Computed values

## beta-MgCl2 (P-3m1)
HSE06+D3 results
enthalpy of formation: -2.1 eV/atom
experiment: MgCl2 (CdCl2 type, R-3m): formation enthalpy = -642 kJ/mol

## hexagonal CrMoN4 (P-6m2)
HSE06 results
calculated minimum direct energy gap: 0.40 eV

## orthorhombic Cs4Ta2S11 (Pca21)
HSE06 results
calculated bandgap: 2.7 eV

## monoclinic NaCuSi6As6 (P2/m)
r2SCAN results
modulus of elasticity in shear: 22 GPa
E-modulus: 53 GPa

## KNaLiAs (P63mc)
HSE06 results
calculated minimum direct energy gap: 0.63 eV

## monoclinic Cs2Li2HfO4 (C2/m), temperature: 300, mass of: Hf, mass: 47.9
Boltzmann equation in r2SCAN, with Hf's mass set to 47.9 results
directionally averaged κL at 300 K from the r2SCAN phonon BTE with one element's mass altered: 0.91 W m-1 K-1
largest principal value of the r2SCAN BTE lattice thermal conductivity tensor at 300 K with the mass of one element artificially altered: 1.11 W m-1 K-1
lattice thermal conductivity along the least conductive direction at 300 K (BTE, r2SCAN, one element's atomic mass modified): 0.69 W m-1 K-1
r2SCAN-BTE phonon thermal conductivity anisotropy factor (highest/lowest direction) at 300 K after changing the atomic mass of one element: 1.61
isotopically pure average lattice thermal conductivity at 300 K (r2SCAN, BTE, one element's mass changed): 0.92 W m-1 K-1
mean relative phonon linewidth at 300 K (BTE, r2SCAN, one element's mass changed): 6.80 %

## HgBeTe2 (Pna21)
r2SCAN+rVV10 results
bulk elastic modulus: 51 GPa

## (1 0 3)-oriented tetragonal Mo2Tc surface (I4/mmm)
r2SCAN+rVV10 results
work function: 4.8 eV

## tetragonal ZrTi2Nb4In (P4mm)
r2SCAN+rVV10 results
cell volume per atom: 19 Å³ per atom

## orthorhombic CoNiSiP (Pmc21)
r2SCAN results
modulus of elasticity in shear: 112 GPa
E-modulus: 282 GPa

## orthorhombic HfO2 (Pbca)
r2SCAN results
magnetization M: 0.0 μB per atom

## rhombohedral Mg3ZnSi3As6Se (R3)
r2SCANh results
magnetization M: 0.0 μB per atom

## tetragonal ZnGa2GeAs4 (I-42m)
HSE06 results
calculated bandgap: 1.2 eV

## SrCu4Zn2 (P21/c)
first-order quasi-harmonic phonons in HSE06 (with r2SCAN's k-mesh correction) results
fraction of the positive contribution to thermal expansion canceled by modes with negative Grüneisen parameters at 300 K (HSE06): 0.00 %

## monoclinic BiTe2 (C2/m)
r2SCAN+rVV10 results
theoretical density: 7.32 g/cm³
energy relative to the most stable decomposition products: 47 meV atom⁻¹
cohesive energy (E_coh): 2.69 eV/atom

## CaSc4O6 (Cmcm)
r2SCAN results
cell volume per atom: 12 Å³ per atom